Within DFT (r2SCAN), scandium trialuminide (space group Pm-3m, no. 221) (L1₂ structure, superimposed hydrostatic pressure of 8 GPa, [100] tension, other stresses relaxed, stress and strain relative to the pressurized cell) is found to have an enthalpy per atom at 15% tensile strain relative to zero strain of 191.2 meV atom⁻¹. tantalum trialuminide (space group I4/mmm, no. 139) (D022 lattice held at a constant hydrostatic tension of 2 GPa and strained in tension along [100], other stresses relaxed, stress and strain counted from the hydrostatically loaded state) was studied in DFT (r2SCAN), where its enthalpy per atom at 1% tensile strain relative to zero strain equals 1.1 meV atom⁻¹, its enthalpy per atom at 2.5% tensile strain relative to zero strain equals 6.7 meV atom⁻¹, its enthalpy per atom at 5% tensile strain relative to zero strain equals 26.0 meV atom⁻¹, its enthalpy per atom at 7.5% tensile strain relative to zero strain equals 56.9 meV atom⁻¹, its enthalpy per atom at 10% tensile strain relative to zero strain equals 97.2 meV atom⁻¹ and its enthalpy per atom at 12.5% tensile strain relative to zero strain equals 144.9 meV atom⁻¹.